Calculated properties

HSE06 ΔSCF on r²SCAN geometries run on In-Ga-Zn oxide (amorphous, 5:1:6 metal atomic ratio), O atom (neighbours Zn at 1.99 Å (which has 4 O), Zn at 2.05 Å (4 O), In at 2.12 Å (5 O), In at 2.20 Å (6 O)), defect-free, quenched sample 1 (remark: not checked against measurements; a learned potential made the glass) finished: O 1s XPS binding energy shift vs. the mean over O atoms in the defect-free film = 0.16 eV